1. MoSi2 (space group I4/mmm), free-standing 1.17 nm thick (001) film, 9 atomic layers, both faces Si-terminated and cut 1.29 Å above the next Mo layer, with 9.7 F atoms/nm² adsorbed in an ordered layer on the top face, 300 K, current along [110]: PBEsol on rescaled r2SCAN geometries (remark: not checked against measurements) ballistic conductance per width G/W at -0.2 eV relative to the Fermi level 5.84 G₀/nm, ballistic conductance per width G/W at -0.1 eV relative to the Fermi level 5.32 G₀/nm, ballistic conductance per width G/W at +0.1 eV relative to the Fermi level 6.23 G₀/nm, ballistic conductance per width G/W at +0.2 eV relative to the Fermi level 6.26 G₀/nm
2. Ru (space group No. 194), freestanding 1.22 nm (112̄0) film, thickness 9 ML, temperature 300 K, current direction [11̄00]: PBEsol on rescaled r2SCAN geometries (remark: not checked against measurements; functionals differ widely on its moments) ballistic conductance per unit width 11.9 G₀/nm, G_ballistic/A 0.761 ×10¹⁵ S/m², per-area ballistic conductance ratio (G/A)/(G/A)_bulk 0.537, σ/σ_bulk in the constant relaxation time approximation with τ = τ_bulk 0.209
3. Ta (space group No. 229), freestanding 0.48 nm (111) film, thickness 5 ML, temperature 300 K, current direction [12̄1]: RPBE on rescaled r2SCAN geometries (remark: not checked against measurements; functionals differ widely on its moments) ballistic conductance per width G/W at -0.2 eV relative to the Fermi level 4.67 G₀/nm, ballistic conductance per width G/W at -0.1 eV relative to the Fermi level 4.13 G₀/nm, ballistic conductance per width G/W at +0.1 eV relative to the Fermi level 5.01 G₀/nm, ballistic conductance per width G/W at +0.2 eV relative to the Fermi level 4.86 G₀/nm
4. Ir (space group Fm-3m), free-standing 0.68 nm thick (110) film, 5 atomic layers, with 9.5 H atoms/nm² adsorbed in an ordered layer on the top face, 300 K, current along [001]: PBEsol on rescaled r2SCAN geometries (remark: not checked against measurements; functionals differ widely on its moments) ballistic conductance per width G/W at -0.2 eV relative to the Fermi level 9.52 G₀/nm, ballistic conductance per width G/W at -0.1 eV relative to the Fermi level 10.7 G₀/nm, ballistic conductance per width G/W at +0.1 eV relative to the Fermi level 9.53 G₀/nm, ballistic conductance per width G/W at +0.2 eV relative to the Fermi level 9.96 G₀/nm
5. Al (space group No. 225), freestanding 0.42 nm (110) film, thickness 3 ML, temperature 300 K, current direction [11̄0]: RPBE on rescaled r2SCAN geometries (remark: not checked against measurements) ballistic conductance per unit width 9.37 G₀/nm, G_ballistic/A 1.69 ×10¹⁵ S/m², per-area ballistic conductance ratio (G/A)/(G/A)_bulk 1.17, σ/σ_bulk in the constant relaxation time approximation with τ = τ_bulk 1.03
6. Al₃Sc (space group No. 221), freestanding 0.61 nm (100) film, 3 atomic layers, Al-terminated on both sides, ordered N adlayer of 6 atoms/nm² on the top surface, T = 300 K, transport along [010]: PBEsol on rescaled r2SCAN geometries (remark: not checked against measurements) ballistic conductance per unit width 2.86 G₀/nm, G_ballistic/A 0.363 ×10¹⁵ S/m², per-area ballistic conductance ratio (G/A)/(G/A)_bulk 0.621, σ/σ_bulk in the constant relaxation time approximation with τ = τ_bulk 0.360, G_bal/G_bal,clean along the same crystal direction 0.505
7. IrAl (space group No. 221), freestanding 1.06 nm (110) film, 5 atomic planes, ordered array of 7.9 F adatoms per nm² on the upper surface, at 300 K, current flow in the [001] direction: PBEsol on rescaled r2SCAN geometries (remark: not checked against measurements) ballistic conductance per width G/W at -0.2 eV relative to the Fermi level 9.99 G₀/nm, ballistic conductance per width G/W at -0.1 eV relative to the Fermi level 9.73 G₀/nm, ballistic conductance per width G/W at +0.1 eV relative to the Fermi level 8.83 G₀/nm, ballistic conductance per width G/W at +0.2 eV relative to the Fermi level 7.80 G₀/nm
8. RuAl (space group No. 221), freestanding 0.75 nm (100) film, 5 atomic layers, Al-terminated on both sides, ordered N adlayer of 5.6 atoms/nm² on the top surface, T = 300 K, transport along [010]: r2SCAN meta-GGA (remark: not checked against measurements; the adsorbed layer is unstable against desorbing as molecules) ballistic conductance per width G/W at -0.2 eV relative to the Fermi level 7.55 G₀/nm, ballistic conductance per width G/W at -0.1 eV relative to the Fermi level 6.99 G₀/nm, ballistic conductance per width G/W at +0.1 eV relative to the Fermi level 6.05 G₀/nm, ballistic conductance per width G/W at +0.2 eV relative to the Fermi level 5.54 G₀/nm
9. RhAl (space group No. 221), freestanding 1.05 nm (110) film, 5 atomic planes, ordered array of 8 F adatoms per nm² on the upper surface, at 300 K, current flow in the [11̄0] direction: PBEsol on rescaled r2SCAN geometries (remark: not checked against measurements) ballistic conductance per width G/W at -0.2 eV relative to the Fermi level 5.77 G₀/nm, ballistic conductance per width G/W at -0.1 eV relative to the Fermi level 5.71 G₀/nm, ballistic conductance per width G/W at +0.1 eV relative to the Fermi level 4.67 G₀/nm, ballistic conductance per width G/W at +0.2 eV relative to the Fermi level 4.60 G₀/nm
10. Rh (space group No. 225), freestanding 2.2 nm (111) film, thickness 10 ML, temperature 300 K, current direction [12̄1]: r2SCAN meta-GGA (remark: not checked against measurements; magnetic here, unlike the bulk, perhaps spuriously; functionals differ widely on its moments) ballistic conductance per unit width 51.0 G₀/nm, G_ballistic/A 1.80 ×10¹⁵ S/m², per-area ballistic conductance ratio (G/A)/(G/A)_bulk 0.781, σ/σ_bulk in the constant relaxation time approximation with τ = τ_bulk 0.630, fraction of the ballistic conductance carried by the more conductive spin channel 50 %
11. W (space group No. 229), freestanding 1.79 nm (110) film, thickness 8 ML, temperature 300 K, current direction [001]: RPBE on rescaled r2SCAN geometries (remark: not checked against measurements) ballistic conductance per width G/W at -0.2 eV relative to the Fermi level 23.6 G₀/nm, ballistic conductance per width G/W at -0.1 eV relative to the Fermi level 23.5 G₀/nm, ballistic conductance per width G/W at +0.1 eV relative to the Fermi level 26.9 G₀/nm, ballistic conductance per width G/W at +0.2 eV relative to the Fermi level 28.4 G₀/nm
12. Mo (space group No. 229), freestanding 0.95 nm (100) film, thickness 6 ML, temperature 300 K, current direction [001]: PBEsol + non-self-consistent spin-orbit coupling on rescaled r2SCAN geometries (remark: not checked against measurements) ballistic conductance per unit width 11.6 G₀/nm, G_ballistic/A 0.957 ×10¹⁵ S/m², per-area ballistic conductance ratio (G/A)/(G/A)_bulk 0.739, σ/σ_bulk in the constant relaxation time approximation with τ = τ_bulk 0.394